DFT results

Crystal & Symmetry & Case & Theory & Theoretical band gap [eV] \\
\hline
HfZrO4 & P-4m2 & +1.2% biaxial strain in the (001) plane & HSE06@PBE & 6.07 \\
TaNbN$_{2}$ & P$\bar{6}$m2, hexagonal & uniaxial [0001] strain of +1% & PBE & 0.00 \\
GeSi$_{11}$ & P3m1, trigonal & - & LDA & 0.44 \\
LaYAl$_{2}$O$_{6}$ & P4/mmm, tetragonal & - & HSE06@PBE & 4.85 \\